* amorphous InGaZnO4 (cooled at 270 K/ps), O atom (bonded to 2 Ga and 1 Zn; 2.90 Å from the defect) at an O vacancy (charge 0; the missing O was bonded to 2 In and 1 Ga; nearest metals In at 1.0 Å, In at 2.2 Å, Ga at 2.9 Å, Ga at 3.4 Å and Zn at 3.7 Å): LAK on r2SCAN geometries (remark: such values missed their lab check; a learned potential made the glass; the structure isn't a minimum in HSE06) ¹⁷O quadrupolar coupling constant C_Q 3.64 MHz